formula & case & functional & remark & result \\
\hline
atomic O on the (0001) facet of Ru precovered with 1.9 N,N′-dimethylacetamidinate ligands per square nanometre & 1.59 nm² cell, Me-amd: N,N'-dimethylacetamidinate & RPBE//rev-vdW-DF2 & the same calculation in rev-vdW-DF2 missed its lab check on clean surfaces; the clean surface's cell may differ in width & change in adsorption energy from the clean surface (positive if weaker) 0.03 eV \\
aqueous W-O scission with HF as the etching species (WO2(OH)-OWO2OH cluster for WO3) & 4 additional explicit waters, etchant concentration 1 mol/L, via initial coordination of the entering group to the metal & ωB97M-V/C-PCM//B3LYP-D4 & this method missed its lab check; includes the metal's uptake of water; the metal may hold too few waters; forms with a further bridge, which can be much lower, were left out & Gibbs energy of the reactant complex relative to the separated reactants (25 °C) -74.7 kJ/mol; Gibbs energy of the first transition state relative to the separated reactants (W-F forms and 2 H transfers, 25 °C) -53.3 kJ/mol; Gibbs energy of the intermediate relative to the separated reactants (with the bond whole and a new group other than water on the metal, 25 °C) -105.9 kJ/mol; Gibbs energy of the second transition state relative to the separated reactants (W-O breaks, 25 °C) -48.4 kJ/mol; Gibbs energy of the product complex relative to the separated reactants (25 °C) -84.9 kJ/mol \\
insertion TiCl4(g) + GeH2(g) → Ti(GeH2Cl)Cl3(g) & - & PW6B95-D3(BJ)//ωB97X-D3(BJ) & the same calculation in ωB97M-V missed its lab check on transition metals' reaction enthalpies; the bond is only partly broken in the product & reaction enthalpy at 298 K -98.8 kJ/mol \\
Si3Ge in the P-4m2 structure with 1.04% substitution of Si by Sb (3.8×10²⁰ cm⁻³) & ordered-alloy crystal, periodically repeated neutral dopant, C2v site next to 2 Si and 2 Ge, fixed undoped r2SCAN cell, no spin–orbit coupling & LAK on r²SCAN geometries & not checked against measurements; another form is close in energy, and other methods may prefer it; the sampled k-points may miss some valleys & Fermi level above the conduction band edge 0.267 eV \\